Computed values

At the optB88-vdW//rev-vdW-DF2 level, the reaction SiClCH2CHCH2* → SiCH2CHCH2* + Cl* on Ni/Si-terminated NiSi(111) (remark: not checked against measurements; the surface itself rearranges; a pose that displaces a surface atom is lower) shows a reaction energy (each species adsorbed separately) of -0.15 eV.